Simulation summary

[r2SCAN molecular dynamics] Si(100)-(2×1):Br with one Br per dimer Si atom, one impact of a neutral 75 eV Ar atom, at normal incidence onto a 0 K slab, aimed 0.1 Å from the highest Si, flight line 0.77 Å from Br (height 2.1 Å above the top) and 0.10 Å from Si (at the top) (remark: one trajectory, not a mean): maximum depth d_max of Ar below the topmost host atom (negative above it) = -0.51 Å, minimum projectile–Br separation during the impact = 1.35 Å, minimum projectile–Si separation during the impact = 2.00 Å
[r2SCAN molecular dynamics] bare GaN(10-10) slab, one impact of a neutral 15 eV Ar atom, incident along the normal, aimed at a point 0.1 Å from the middle of the widest gap between the top atoms, on a line that passes 1.64 Å from N at the top and 1.73 Å from Ga 0.3 Å below the top, slab at 0 K (remark: one trajectory, not a mean): maximum depth d_max of Ar below the topmost host atom (negative above it) = -0.11 Å, minimum projectile–Ga separation during the impact = 1.80 Å, minimum projectile–N separation during the impact = 2.05 Å, largest kinetic energy acquired by a recoiling Ga atom of the target = 1.87 eV, largest kinetic energy acquired by a recoiling N atom of the target = 0.75 eV